compound & symmetry & case & method & remark & result & measured \\
\hline
MoSTe & - & sheet, uniaxial ε = +1% along the shortest lattice translation & PBEsol+D3(BJ) & doubtful & VBM depth below vacuum 5.96 eV & - \\
SnGeSi6 & P-42m & - & DFT (PBE) & without LO-TO splitting & maximum zone-center phonon frequency (no LO-TO splitting) 455 cm^-1 & - \\
delafossite CuYO$_2$ & R$\bar{3}$m & shear strain of +4.5% between the [0001] and [1$\bar{1}$00] directions & DFT (PBEsol) & - & electron effective mass m* 0.66 m_0 & - \\
HfZr$_2$N$_3$ & P2/m & - & SevenNet-0 (machine-learned potential) & - & V/N 12.1 Å³/atom & - \\
In$_2$SeS & Pm & uniaxial ε_[100] = -3%, ε$_⊥$ = 0 & HSE06@PBE & - & computed VBM–CBM gap 1.41 eV & - \\
CaAg$_2$GeO$_4$ & I$\bar{4}$2m & - & MACE-MPA-0 (machine-learned potential) & - & E$_f$ -1.53 eV atom⁻¹ & - \\
R8 elemental silicon & R$\bar{3}$ & - & DFT (PBE) & - & bulk modulus 80 GPa & bulk modulus 108 GPa (Si-XII (r8), pressure derivative fixed at 5, compression) \\
Ga$_3$Al$_2$Sb$_2$As$_3$ & Imm2 & - & mBJ & - & electron effective mass m* 0.09 m_0 & - \\
Co$_5$Cu & P$\bar{3}$m1 & - & MEAM (force field) & - & min. optical phonon freq. at Γ (imag. as negative) 69.97 cm^-1 & - \\
zinc blende copper monochloride & F$\bar{4}$3m & uniaxial [110] strain of +1.5% & GW (G0W0@PBE) & - & computed VBM–CBM gap 1.43 eV & unstrained CuCl (zincblende, F-43m): band gap 3.4 eV \\
BaSnNb2O6 & P4/mmm & -3% biaxial strain in the (001) plane & SevenNet-0 (machine-learned potential) & - & strain energy 27.91 meV atom⁻¹; mean in-plane stress (negative in compression) -11.26 GPa & - \\
TlCuAl$_2$O$_4$ & P$\bar{6}$m2 & - & SevenNet-l3i5 (machine-learned potential) & - & min. optical phonon freq. at Γ (imag. as negative) 27.71 cm^-1 & - \\
AlB$_3$N$_4$ & Imm2 & - & DFT-LDA & doubtful: it includes the strain energy of another functional's geometry & E$_f$ -1.28 eV atom⁻¹ & - \\
zinc blende magnesium selenide & F$\bar{4}$3m & - & WC & - & V/N 26.2 Å³/atom & - \\
Mo$_2$S$_3$Se & - & sheet & DFT-LDA & doubtful & CBM depth below vacuum 4.02 eV & - \\
CsK$_2$ & P6$_3$/mmc & - & DFT-LDA & doubtful & length of lattice vector a 8.511 Å; c 14.34 Å; avg. NN distance r$_{NN}$ 4.487 Å & a = 9.065, c = 14.755 Å (MgZn2 type (C14)) \\